{"formula": "gaseous Nb(tBu)Cl4⁻", "case": "doublet, anion of: (tert-butyl)tetrachloroniobium", "xc": "ωB97X-D3(BJ)", "Nb(center)–C(ligand) distance [Å]": 2.160, "length of the shortest bond between central Nb and ligand Cl [Å]": 2.337, "longest center-to-ligand Nb–Cl distance [Å]": 2.418, "θ_min(C–Nb–Cl) [°]": 94, "widest angle at niobium between Nb–C and Nb–Cl bonds [°]": 119, "minimum bond angle θ(Cl–Nb–Cl) [°]": 87}